Calculated properties

Task: estimate the rev-vdW-DF2 result for ScCp2Cl adsorbed on Al/Sc-terminated Al3Sc(111) precovered with 6.9 Cl per nm² (2.03 nm² cell) (remark: an adsorbed state may be short-lived).
Answer: d(Cl_ads–Sc_surf), shortest 2.58 Å, maximum Sc–C bond distance in the adsorbate 2.46 Å, intramolecular C–C bond length of the adsorbed species 1.42 Å and intramolecular Sc–Cl bond length of the adsorbed species 2.46 Å

Q: What does HSE06 give for interstitial O near the a-SiO2/a-InGaZnO4 interface (1.8 Å into the amorphous InGaZnO4 from interface 1, bonded to 1 In + 1 Si + 1 Zn at charge +2, bonded to 1 In + 1 Si + 1 Zn at charge -2) (remark: one site in one model; the defect moves or rebonds away from this site; not converged with the cell's size; this method missed its lab check; includes rebonding)?
A: The E − EV of amorphous InGaZnO4 for the vertical +1 → 0 transition is 3.51 eV, the lattice relaxation energy following the vertical +1 → 0 transition is 1.86 eV, the E − EV of amorphous InGaZnO4 for the vertical 0 → +1 transition is -0.03 eV, the lattice relaxation energy following the vertical 0 → +1 transition is 1.68 eV and the configuration-coordinate difference ΔQ between the +1 and 0 charge states is 12.2 amu^½ Å.

Task: estimate the HSE06 on r2SCAN geometries result for a Ga atom (with a share of the trapped electrons; neighbours O at 1.84, 1.91 and 1.95 Å; nearest metal Ga at 2.39 Å; 2.47 Å from the defect) at interstitial H (charge -1; as a hydroxyl; nearest metals Ga at 2.3 Å, Ga at 2.5 Å, Ga at 2.6 Å, Zn at 2.7 Å and Ga at 2.9 Å) in gallium zinc oxide (amorphous, 5 Ga per 1 Zn) (remark: such values missed their lab check; a learned potential made the glass; metals trap two of the electrons).
Answer: ⁷¹Ga quadrupolar coupling constant C_Q -32.9 MHz and electric field gradient asymmetry parameter 0.69

Task: estimate the r2SCAN+rVV10 result for MgO(111), fluorinated (13.1 μ-F per nm²), with 8.7 HF adsorbed per nm² (0.92 nm² cell) (remark: a rebuilt layer, which a real surface needn't reach; from a provisional projection).
Answer: mean ICOHP for H-O pairs where the added H binds to 1 O -9.26 eV and mean ICOBI per H–O bond, added H with 1 O neighbours 0.78

Task: estimate the r2SCAN with a full core hole result for an O atom (neighbours Ga at 1.85 Å (which has 5 O), Ga at 1.97 Å (5 O), Zn at 2.00 Å (5 O)) in gallium zinc oxide (amorphous, 1 Ga per 1 Zn) (defect-free, quenched sample 5, 1 eV broadening, energy scale calibrated to ZnO's measured peak) (remark: not checked against measurements; a learned potential made the glass).
Answer: cross section at the 1st of 2 maxima in the O K-edge NEXAFS spectrum 0.95 Mb and O K-edge absorption cross section at the 2nd of 2 peaks 0.77 Mb

Q: What does r²SCAN give for an O atom (bonded to 2 Ga and 2 Zn; 2.64 Å from the defect) at an O vacancy holding one H (charge +1; as H on metal; the missing O was bonded to 1 In, 1 Ga and 2 Zn; nearest metals Zn at 1.9 Å, Zn at 1.9 Å, In at 2.2 Å, Ga at 2.5 Å and Ga at 3.6 Å) in amorphous In-Ga-Zn oxide (In:Ga:Zn = 1:4:1) (remark: not checked against measurements; a learned potential made the glass; without the cell's charged background, about 0.2 eV higher per unit of positive charge; with the core hole its sign may differ)?
A: The initial-state O 1s binding energy relative to the average for oxygen in the defect-free film is 0.51 eV and the initial-state O 1s core-level binding energy shift relative to the same atom in the defect-free structure is 0.09 eV.

Q: What does DD-PBE0 on HSE06 geometries give for the Ge_Zr–Sc_Zr complex in monoclinic ZrO2 (charge 0, spin 1/2, about C1 symmetry, nucleus: O with 3 Zr at 2.11 to 2.17 Å and 1 O at 2.16 Å, 2.16 Å from the atom with the most spin) (remark: a lower, rearranged state exists)?
A: The ¹⁷O hyperfine coupling (Axx + Ayy + Azz)/3 is -64.6 MHz, the electron–nuclear dipolar coupling constant T for ¹⁷O (A∥ = A_iso + 2T) is -69.4 MHz, the CQ(¹⁷O) is -5.91 MHz and the Voronoi atomic spin population ρ is 0.423 electrons.

Q: What does r2SCAN on HSE06 geometries give for the W_Hf–H_i complex in HfZrO4 in Pc, No. 7 (polar orthorhombic phase, Hf and Zr in alternate (001) planes, charge 0, spin 1/2, about C1 symmetry, nucleus: O with 1 W at 2.05 Å, 1 H at 2.06 Å, 1 Hf at 2.09 Å and 1 Zr at 2.21 Å, 2.05 Å from the atom with the most spin) (remark: in a test radical the isotropic part was over 25% off the all-electron value)?
A: The ¹⁷O hyperfine coupling (Axx + Ayy + Azz)/3 is -1.66 MHz and the electron–nuclear dipolar coupling constant T for ¹⁷O (A∥ = A_iso + 2T) is -6.12 MHz.

Q: What does PBEsol give for the band of the Ge-H stretch of GeH bonded to three Ge (one mode per cell) beside the reacting site before the step AsH3(g) → AsH2* + H* (at two bonded surface atoms (bare Ge and bare Ge)) on otherwise H-covered Ge(110) (1.4 nm² cell) (remark: not checked against measurements)?
A: The IR intensity per cell with the field normal to the surface is 14 km/mol.

Q: What does r2SCAN molecular dynamics give for one impact of a neutral 25 eV Ar atom on β-Si3N4(0001) (6.0 NH2, 6.0 NH per nm²) after NH2 → Cl exchange at 6.0 per nm² (incident along the normal, aimed at a point 0.1 Å from the highest Si atom, on a line that passes 1.00 Å from Cl 1.7 Å above the top and 0.10 Å from Si 0.1 Å below the top, slab at 0 K, at the moment of the greatest force on the projectile) (remark: one trajectory, not a mean)?
A: The projectile force F_proj is 25.6 eV/Å, the internuclear distance between the projectile and the closest Cl atom is 1.79 Å, the projectile depth below the topmost host atom (negative if above) is -2.90 Å and the projectile KE is 12.19 eV.

Task: estimate the HSE06 on r2SCAN geometries result for an O atom (neighbours Ga at 1.90 Å (which has 5 O), Ga at 1.94 Å (5 O), Ga at 2.07 Å (5 O), In at 2.17 Å (5 O); 2.34 Å from the defect) at an O vacancy with one H 2.9 Å away (charge 0; as H on metal; the missing O was bonded to 3 In and 1 Ga; the metals nearest to the vacant site are In at 1.8 Å, In at 2.2 Å, Ga at 2.2 Å, In at 3.4 Å and In at 3.6 Å) in amorphous InGaZnO4 (a-InGaZnO4) (remark: a learned potential made the glass; it may ionize in a larger cell; this form is never the stable one in HSE06).
Answer: s-like net spin within the atom's PAW radius 0.008 electrons and np↑ − np↓ within the atomic PAW sphere 0.044 electrons

Q: What does r2SCAN ΔSCF on r2SCAN+rVV10 geometries give for a surface Hf atom (bonded to 4 O and 2 F, and to O of the adsorbate; 1.1 Å below the adsorbate-free surface's top heavy atom; one of 2 alike) beside intact adsorbed Mo(CO)6 on fluorinated (001)-oriented m-HfO2 slab with 7.6 bridge-bonded F atoms per nm² (coverage 0.95 per nm²) (remark: its lab check passed, but had no case like this; one of several forms of this termination; the surface is metastable, as it has a lower form; its calibration, in a metal, may not carry over; less sure for a transition metal in a compound)?
A: The BE(Hf 4f7/2) relative to E_vac of the surface prior to adsorption (single-line experimental calibration) is 22.71 eV.

Task: estimate the RPBE ΔSCF on r2SCAN+rVV10 geometries result for a Cl atom (in Cl3Nb; bonded to Nb, and to Si of the surface; Cl-Nb 2.91 Å, Cl-surface Si 2.13 Å) of reacted NbCl5 (split into Cl3Nb (on Ni and Si), Cl (on Si) and Cl (on Ni and Si)) on clean NiSi(010) slab (Miller indices referred to the Pnma cell with b shortest) (coverage 0.89 per nm²) (remark: its lab check passed, but had no case like this; the thin slab distorts; the surface is metastable, as it has a lower form; other products may be lower).
Answer: binding energy of the Cl 2p3/2 photoemission line (zero at the Fermi level, calibrated using one measured line) 198.58 eV

Task: estimate the HSE06 result for vanadium (V, which isn't a vacancy) on Ge's site in rutile GeO2 in P42/mnm (charge 0, spin 1/2, about D2h symmetry, nucleus: O with 2 Ge at 1.87 to 1.90 Å and 1 V at 1.91 Å, 1.91 Å from the atom with the most spin, mean of 4 alike).
Answer: Np↑ − Np↓ in the atom's PAW sphere -0.015 electrons

Task: estimate the HISS result for S on O's site next to a vacancy of Ga in beta-Ga2O3 in C2/m (on the Ga site with 4 O neighbours at a mean 1.84 Å and the O site with 4 Ga neighbours at a mean 2.01 Å, net spin 1 μB at charge +2 and 0 μB at charge +1, in a metastable form at charge +2 and +1) (remark: it has rearranged away from the named sites; one charge is never the lowest (negative U); the same atoms are lower as another defect; such values missed their lab check).
Answer: PL FWHM (0 K, electron capture, initial charge +2) 0.59 eV

Task: estimate the RPBE//r2SCAN+rVV10 result for the reaction O-Ni(dmamp)* + H2O → O-Ni(OH)* + Hdmamp (co-reactant's ligand exchange; following O-H* + Ni(dmamp)2 → O-Ni(dmamp)* + Hdmamp; the grafted Ni is bonded to one O and one OH of the surface; dmamp = 1-dimethylamino-2-methyl-2-propoxo) on α-cristobalite SiO2(101) surface with a single-silanol density of 4.9 nm⁻² (1.63 nm² cell) (remark: r2SCAN+rVV10 missed its lab check on barriers; a lower path may exist; a spin crossing wasn't calculated; its electronic state is in doubt; the reference surface isn't in its lowest form; the reference surface relaxed to a lower form).
Answer: ETS − E(separated reactants) 0.13 eV

Q: What does binary-encounter-Bethe (BEB) theory on G0W0 levels//ωB97X-D3(BJ) give for gaseous Se(vinyl) (name: vinylselenium) (remark: not checked against measurements)?
A: The position of the maximum in the electron ionisation cross-section is 62 eV.

Task: estimate the ωB97M-V//r2SCAN+rVV10 result for a neutral Sc atom on Al's site in clean AlN(0001)-2×2 with Al adatoms (1.00 nm² cell) (remark: r2SCAN+rVV10 missed its lab check).
Answer: segregation energy E(threefold top-layer site) − E(atomic layer 5) -1.72 eV and seg. energy (5th → 3rd atomic plane, negative if the 3rd is preferred) 0.01 eV

Task: estimate the HSE06 ΔSCF result for an N atom (bonded to 3 Si at 1.71 to 1.79 Å; 4.9 Å from the defect's centre; 0.2 Å into the amorphous Si3N4 from the interface) at interstitial H (charge -1; 0.8 Å into the Si from the interface) in a stack of Si3N4 on Si(001) (remark: atoms' shifts narrowly missed their lab check; one small model of the interface).
Answer: N 1s XPS peak shift toward higher binding energy from the average position inside the amorphous Si3N4 before the defect is introduced -0.72 eV

Task: estimate the PBEsol on r2SCAN geometries result for amorphous Cu50Zr50 with one Cu atom replaced by K (mean over sites) (remark: not checked against measurements; a learned potential made the glass; some hops differ from the host atom's; only 1 site gave a value; sites were chosen for an easy hop of the host's atom).
Answer: impurity–vacancy binding energy with a neighboring V_Cu (positive values mean attraction) 0.18 eV

Task: estimate the rev-vdW-DF2 result for the band of the bend of SiH bonded to three Si (2 modes per cell) at the reacting site after the step SiH3Cl(g) → SiH2Cl* + H* (at neighbouring atoms of two dimers in one row (bare Si and bare Ge)) on bare silicon (001) surface with a 2×1 reconstruction (2.4 nm² cell) (remark: not checked against measurements; the product may have lower forms).
Answer: IR intensity per cell with the field normal to the surface 0.1 km/mol

Q: What does r²SCAN give for a regular Si-O bond near the interface of Al2O3 on Si(001) (0.0 Å into the Si from interface 1, the upper (001) face of Si against Al2O3, total charge 0, reaction: Si-O + HF → Si-F + H-O) (remark: one path at one site in one model; not checked against measurements)?
A: The forward energy barrier is 2.32 eV, the Ea,rev is 0.97 eV and the EFS − EIS is 1.35 eV.

Q: What does PBEsol ΔSCF on r2SCAN geometries give for Cd on Te's site in zinc-blende CdTe in F-43m (charge 0, atom: Te with 4 Cd at 2.81 to 3.56 Å, 2.4 Å from the defect) (remark: such values missed their lab check, which had only other elements)?
A: The Te 3d BE shift vs. pristine crystal is -0.19 eV.

Q: What does r2SCAN+rVV10 give for the reaction N2H4(g) → N2H3* + H* (dissociative adsorption; N2H3 goes to the In adatom and H to the N rest atom) at an adatom and the nearest rest atom (bare In and bare N) on clean InN(000-1)-2×2 with In adatoms (1.30 nm² cell)?
A: The formed N-In bond length in the final state (FS) is 2.11 Å and the formed H-N bond length in the final state (FS) is 1.02 Å.

Task: estimate the r2SCAN on HSE06 geometries result for the Pt_Al defect in AlN (charge 0, spin 3/2, about C3v symmetry, nucleus: N with 4 Al at 1.88 to 1.90 Å, 4.8 Å from the atom with the most spin, mean of 9 alike) (remark: in a test radical the isotropic part was over 25% off the all-electron value).
Answer: isotropic hyperfine parameter A_iso of ¹⁴N 0.91 MHz and nitrogen-14 anisotropic hyperfine parameter (A∥ − a)/2 0.28 MHz

Q: What does r2SCAN+rVV10 give for a wurtzite Al0.67Sc0.33N(0001) capacitor with short-circuited Mo(110) electrodes (8 cation planes thick, ordered alloy with zigzag chains of the rarer cation, bcc Mo strained to fit the film, single domain, with 1/3 F added for each outermost cation at its top interface, polarized toward the top interface) (remark: not checked against measurements; includes any change in the interface's reconstruction)?
A: The energy change from the stoichiometric interface (relative to F2 at 0 K, uncorrected) is -4.02 eV per F added.

Task: estimate the r2SCAN on HSE06 geometries result for the Ga_Al–Cu_i complex in alpha-Al2O3 (charge +3, spin 1, about C1 symmetry, nucleus: Cu with 6 O at 1.90 to 1.92 Å and 1 Al at 2.28 Å, part of the defect and with the most spin) (remark: transition-metal guests' couplings missed their lab check; the orbital term is left out, and may be large).
Answer: dipolar ⁶³Cu hyperfine coupling A_dip (A∥ = A_iso + 2A_dip) -8.01 MHz

Task: estimate the PBEsol on rescaled r2SCAN geometries result for a free-standing (101) slab, 1.12 nm thick, of tetragonal CuAl2 in I4/mcm, No. 140 (18 atomic layers, both faces Al-terminated and cut 0.34 Å above the next Cu layer, with 4.3 H atoms/nm² adsorbed in an ordered layer on the top face, 300 K, current along [010]) (remark: not checked against measurements; for the clean film: partly reconstructed from the ideal cut).
Answer: ballistic conductance normalised by that of the bare film for the same transport direction 0.850

Task: estimate the RPBE//rev-vdW-DF2 result for Ru(c-CH2CHCHCHCHCH)(CO)3* → Ru(CO)3* + c-CH2CHCHCHCHCH* on Ru(10-11) (remark: an adsorbate's ring lies on the surface, and has nearly left its metal; the barrier may be too low, as DFT didn't follow the whole path; the barrier may be far too high, as the path may not begin at the reactant's lowest pose).
Answer: Ea from the adsorbed reactant 0.37 eV

Task: estimate the PBE0-D3(BJ)/SMD//B3LYP-D4 with no outer waters result for the aqueous conversion of [Bi(NO3)2(H2O)4]⁺ (distorted dodecahedral, singlet, ligand bound by 4 O) to [Bi(NO3)2(H2O)6]⁺ (dodecahedral, singlet, ligand bound by 2 O) (balanced by liquid water; ligand, in any protonation state: nitrate) (remark: not checked against measurements).
Answer: standard Gibbs free energy change at 25 °C 10.6 kJ/mol

Task: estimate the r2SCAN+rVV10 on r2SCAN geometries result for an added Co atom in a-Ga2O3 (charge +2, Fermi level at mid-gap, mean over cells' lowest sites) (remark: not checked against measurements; a learned potential made the glass).
Answer: E_sol (ref. bulk Co) -1.60 eV and dissolution energy with respect to a free Co atom -6.49 eV

Task: estimate the HSE06+rVV10 on r2SCAN+rVV10 geometries result for single Pb atom on freestanding 1T-HfSe2 monolayer with two Se vacancies at nearest sites on opposite faces (remark: the same calculation in r2SCAN+rVV10 missed its lab check; may not be converged; the empty opening is metastable).
Answer: energy of the transition state for crossing the sheet, with the free atom as zero -2.79 eV and ETS for penetration vs. adatom on the pristine sheet -0.89 eV